Computed values

monoclinic Li4IrTcO6 [#5]; r2SCAN meta-GGA; DOS effective mass m_d* of the conduction band 8.0 m0; effective conduction band density of states (300 K) 5.7e+20 cm^-3; separation between the lowest conduction band and the next one of the same spin 1.68 eV; separation between the spin-up and spin-down conduction band minima 0.41 eV; effective mass of holes 4.0 m0; density of states effective mass of holes 5.1 m0
monoclinic C12H14Cl2N2Sn [#14]; r2SCAN+rVV10; DOS effective mass m_d* of the conduction band 5.8 m0; effective conduction band density of states (300 K) 3.5e+20 cm^-3; energy of the next conduction band above the lowest one 0.00 eV; effective mass of holes 7.8 m0; density of states effective mass of holes 8.5 m0; N_V (300 K) 6.2e+20 cm^-3
Ag2CuAlF6 [C2/m]; r2SCAN meta-GGA; DOS effective mass m_d* of the conduction band 1.2 m0; effective conduction band density of states (300 K) 3.4e+19 cm^-3; energy of the next conduction band above the lowest one 3.44 eV; effective mass of holes 7.0 m0; density of states effective mass of holes 15 m0; N_V (300 K) 1.5e+21 cm^-3
tetragonal SrCu4Zn9 [#140]; r2SCAN meta-GGA; interband contribution to ε_2 at 3 eV 11; interband contribution to ε_2 at 5 eV 4.4
CoCO3 [Pnma]; r2SCAN+U; average spin moment m_s per Co site including the moments it induces 3 μ_B
Ti4Ni2In5 [P2/m]; r2SCAN meta-GGA; C11 181 GPa; C12 63.1 GPa; C13 60.3 GPa; C22 176 GPa; C23 66.4 GPa; C33 189 GPa
Ca2Pd3P [R-3m]; r2SCAN meta-GGA (remark: metallic, and in good metals electrons carry most of the heat); B/G 3.04; longitudinal wave speed c_L 4.69 km s⁻¹; transverse wave speed c_T 2.24 km s⁻¹; mean sound velocity v_m 2.52 km s⁻¹; θ_D 287 K; amorphous limit of the lattice thermal conductivity 0.74 W m-1 K-1
TaPt3Cu [C2/c]; r2SCAN meta-GGA; λ at the reflectance dip 410 nm; reflectivity at the dip 50 %
hexagonal SnTa3S6 [#193]; r2SCAN meta-GGA; optical absorption per unit volume of a small spherical particle in water between 400 and 700 nm 8.0 μm²/μm³; optical absorption per unit volume of a small spherical particle in water between 700 and 1350 nm 2.0 μm²/μm³
hexagonal ZrNi4B [#191]; r2SCAN meta-GGA; electric field gradient V_zz at B -0.78 ×10²¹ V/m²; EFG asymmetry parameter η at the B site 0.00; modulus of the boron nuclear quadrupole coupling e²Qq/h 0.762 MHz; highest NQR transition frequency for B 0.381 MHz
CuScSe2 [P3m1]; r2SCAN meta-GGA; C11 130 GPa; C12 53.8 GPa; C13 48.6 GPa; C33 125 GPa; C44 25.5 GPa; C14 6.2 GPa
monoclinic Mg8PdCu2 [#12]; r2SCAN meta-GGA; interband contribution to ε_2 at 3 eV 5.7; interband contribution to ε_2 at 5 eV 2.0